First-principles data

Calculations on D022 VPd3 in #139 (at the lattice parameters of TaPd3) with LDA yield a density of states within about 0.2 eV of the Fermi level of 0.874 states/eV per atom, a mean Fermi velocity of 2.867 10⁵ m/s, a spin polarisation near the Fermi level of 33.70 % and a largest spin moment on one atom of 0.600 μB.

With PBEsol, we obtain for orthorhombic KThCuS3 in #63 (remark: without LO-TO splitting) a highest zone-center phonon of 334 cm-1.